Crystal, Symmetry, System, Method, Remark, Result
MnFeNi, P3m1, -, MEAM (force field), -, elastic stiffness coefficient c44 43.65 GPa; Poisson's ratio (Voigt–Reuss–Hill average) 0.349; vL (polycrystal) 5.458 km/s; transverse wave speed cT in a polycrystalline solid 2.630 km/s; elastic-constant Debye temperature TD 387.3 K
YTaBr₈, P2, -, HSE06@PBE, -, calculated band gap Eg 2.74 eV
ZrSnS4, P3m1, "Al substituting for Sn, 1 in 4", r2SCAN+D3(BJ), -, calculated widest gap in the density of states around EF 0.894 eV; calculated HOMO-LUMO gap 0.000 eV
HfMo₂, Fd3̄m, "Mo-site Zn (ZnMo), 1 of 16 replaced", PET-OMat-S (machine-learned potential), -, substitutional energy 0.39 eV
Cr3Fe4, C2/m, "(100) surface, 4.1 Å film", PBEsol, doubtful, work function 3.52 eV
MgSiAs₂ (magnesium silicon arsenide), -, "(11-20) film, ~10 Å thick, indexed on the ordered crystal's axes, outermost As replaced by Bi", PBEsol, -, IP 4.44 eV
Hf5CN4, I4/m, "neutral Hf vacancy (next to 2 C and 4 N), 30-atom cell, from the pure elements", PW91, doubtful: it includes the strain energy of another functional's geometry, E_form 3.13 eV
Hf₃ZrO₈, P1, -, PBE, -, ρ 9.208 g/cm³; mean nearest-neighbour distance 2.069 angstrom; unit cell dimension a 5.061 angstrom; unit cell dimension b 5.092 angstrom; lattice parameter c 5.281 angstrom; avg. distance from Hf to its 7 NNs 2.157 angstrom